| compound | space group | system | method | remark | result |
|---|---|---|---|---|---|
| two-atom system of uncharged N and Pt in free space | - | lowest electronic state found, relative to the separate atoms | scalar-relativistic ωB97M-V | not checked against measurements | interatomic potential energy U(r) at r = 0.2 Å 8553.5 eV; interatomic potential energy U(r) at r = 0.25 Å 5272.0 eV; interatomic potential energy U(r) at r = 0.3 Å 3435.2 eV; interatomic potential energy U(r) at r = 0.35 Å 2302.8 eV; interatomic potential energy U(r) at r = 0.4 Å 1594.9 eV; interatomic potential energy U(r) at r = 0.45 Å 1139.5 eV |
| amorphous In-Ga-Zn oxide (In:Ga:Zn = 1:2:1) | - | O atom (bonded to 1 In, 1 Ga and 1 Zn; to 1 In, 1 Ga and 2 Zn without the defect; 3.55 Å from the defect) at interstitial H (charge +1; as a hydroxyl; nearest metals Ga at 2.4 Å, Ga at 2.4 Å, Zn at 2.4 Å, Ga at 2.7 Å and Zn at 2.8 Å) | HSE06 on r2SCAN geometries | such values missed their lab check; a learned potential made the glass | ¹⁷O C_Q 4.57 MHz |
| the reaction C2H5* → C2H4* + H* on Co(0001) | - | - | harmonic transition-state theory on RPBE//rev-vdW-DF2 | - | log10 k_fwd (s⁻¹) at 200 °C 10.7; log10 k_fwd (s⁻¹) at 300 °C 11.0; log10 k_fwd (s⁻¹) at 400 °C 11.3; log₁₀(k_−1/s⁻¹), reverse step, per site with θ = 1 for each reacting adsorbate, T = 300 °C 8.4 |
| reaction Rh(EtCp)* → Rh(cyclo[C(CHCH3)CHCHCHCH])* + H* on Rh(111) | - | - | harmonic transition-state theory on RPBE//rev-vdW-DF2 | - | log10 k_fwd (s⁻¹) at 200 °C 1.5; log10 k_fwd (s⁻¹) at 300 °C 3.4; log10 k_fwd (s⁻¹) at 400 °C 4.8; log₁₀(k_−1/s⁻¹), reverse step, per site with θ = 1 for each reacting adsorbate, T = 300 °C 8.3 |
| hydroxylated β-Ga2O3(010), with 5.8 terminal OH and 5.8 bridging OH per nm² | - | Si atom (in C3H9Si; bonded to 3 C, and to O of the surface) of the adsorbed product of the step O-H* + SiMe3(NMe2) → O-SiMe3* + HNMe2, coverage 0.73 per nm² | r2SCAN+rVV10 | the product may have lower forms | shortest Si–C bond length 1.86 angstrom; longest Si–C bond length 1.87 angstrom; interatomic distance of the Si-O bond (adsorbate to substrate) 1.66 angstrom; height relative to the topmost heavy atom of the surface before adsorption 1.1 angstrom |
| a free-standing (110) film of 8 cation layers cut from monoclinic (P21/c) Hf0.5Zr0.5O2 | - | Hf and Zr in alternate planes, with 2 H2O taken up on each face per 38 Å² cell | r2SCAN on r2SCAN+rVV10 geometries | not checked against measurements; sensitive to the arrangement of H | magnitude of the vacuum-level offset between the two faces 0.02 eV |
| (101) surface of α-cristobalite SiO2 with a single-silanol density of 4.9 nm⁻² | - | C atom (in C4H11OSi; bonded to 3 H and Si; one of 2 alike) of the adsorbed product of the step O-H* + SiMe3(OEt) → O-SiMe2(OEt)* + CH4, coverage 0.61 per nm² | r2SCAN ΔSCF on r2SCAN+rVV10 geometries | its lab check passed, but had no case like this; the product may have lower forms | binding energy E_b of the carbon 1s level with respect to the vacuum level of the surface without adsorbates (calibrated to one measured line) 290.10 eV |
| two-atom system of uncharged Tc and Ag in free space | - | lowest electronic state found, relative to the separate atoms | scalar-relativistic MP2 | not checked against measurements | interatomic potential energy U(r) at r = 0.4 Å 5561.1 eV; interatomic potential energy U(r) at r = 0.5 Å 2909.9 eV; interatomic potential energy U(r) at r = 0.6 Å 1666.2 eV; interatomic potential energy U(r) at r = 0.7 Å 973.1 eV; interatomic potential energy U(r) at r = 0.8 Å 563.9 eV; interatomic potential energy U(r) at r = 0.9 Å 335.0 eV |
| the aqueous oxidation of the Si-Si bond of Si(OSiH3)(SiH3)2-SiH3 (a cluster model of silicon under its native oxide) by peracetic acid | - | 3 further explicit waters, etchant at 1 mol/L, multistep oxidation | r2SCAN-D4/SMD//B3LYP-D4 | this method missed its lab check | effective activation Gibbs energy at 25 °C (maximum rise above the lowest preceding minimum, reactants included) 62.4 kJ mol⁻¹; decadic logarithm of the Eyring–Polanyi rate per bond in s⁻¹ at 25 °C with etchant at 1 mol dm⁻³ 1.9 |
| gaseous SiH2(py) | - | name: dihydrido(pyridine)silicon | ωB97M-V//ωB97X-D3(BJ) | - | weight of C-centered 2p orbitals in the relaxed anion's excess-electron orbital 72 %; weight of N-centered 2p orbitals in the relaxed anion's excess-electron orbital 23 %; root-mean-square radius of the excess electron's orbital at the optimized anion geometry 2.0 angstrom |
| half-Heusler MgNiSb | F-43m | r2SCAN structure | LAK | - | ⟨v_F⟩ 7.46 ×10⁵ m/s |
| antiparallel bilayer SnS2 sliding from AbC AcB to AbC BaC stacking | - | under a vertical pressure of 1 GPa, sites lettered from the bottom, anions in capitals | rev-vdW-DF2 | the same calculation in r2SCAN+rVV10 missed its lab check; sensitive to the choice of valence shells | Frenkel–Kontorova soliton width for a shear wall 2.77 nm |
| AlCl3 adsorbed on bare rutile SnO2(110) | - | coverage 0.78 per nm², intact | RPBE-D3//r2SCAN+rVV10 | not checked against measurements; partly dissociated, with a bond stretched by over 18%; depends on the slab's thickness | energy of adsorption from half an isolated Al2Cl6 molecule -2.11 eV |
| aqueous-phase breaking of the Ge-H bond of Ge(OH)3-H by the F⁻ ion | - | 3 further explicit waters, etchant at 1 mol/L, associative path | r2SCAN-D4/SMD//B3LYP-D4 | this method missed its lab check; ωB97M-V's barriers for Ge and SiGe are far above those from measured etch rates | effective activation Gibbs energy at 25 °C (maximum rise above the lowest preceding minimum, reactants included) 124.0 kJ mol⁻¹; decadic logarithm of the Eyring–Polanyi rate per bond in s⁻¹ at 25 °C with etchant at 1 mol dm⁻³ -8.9 |
| clean α-Al2O3(0001) surface | - | surface Al atom (bonded to 3 O, and to C of the adsorbate; 0.5 Å above the adsorbate-free surface's top heavy atom) beside reacted AlMe2(OiPr) (split into C4H10AlO (on Al and O) and CH3 (on Al)), coverage 0.73 per nm² | r2SCAN on r2SCAN+rVV10 geometries | other products may be lower | Bader atomic charge q(Al) in the electronic ground state 2.44 e; final-state Bader charge of Al, including the core-hole charge 2.81 e |
| the 180° domain wall on (100) in tetragonal KNbO3 | - | at -3% biaxial strain across the polar axis | HSE06 on r2SCAN+rVV10 geometries | not checked against measurements; the path didn't fully converge; may not be converged with the cell's length | ΔE‡ for a one-step displacement of the whole domain wall, per wall area 380.5 mJ/m² |